Calculated properties

α-quartz SiO2(0001) with 9.7 geminal silanols per nm² after 9.7 OH per nm² were exchanged for Cl, one impact of a neutral 50 eV Ar atom, normal incidence, aim point 0.1 Å from the highest-lying Si, line–atom distances 1.31 Å (Cl, 1.5 Å above top) and 0.10 Å (Si, at top), 0 K slab, at the peak of the force on the projectile | RPBE on r2SCAN geometries (remark: not checked against measurements; one trajectory, not a mean) | potential energy referenced to the undisturbed surface and a distant projectile: 18.40 eV
bare TiN(100), one impact of a neutral 25 eV Kr atom, incident along the normal, on a line that passes 1.08 Å from N at the top and 1.12 Å from Ti 0.2 Å below the top, slab at 0 K, at the moment of the greatest force on the projectile | PBEsol on r2SCAN geometries (remark: not checked against measurements; one trajectory, not a mean) | potential energy referenced to the undisturbed surface and a distant projectile: 11.16 eV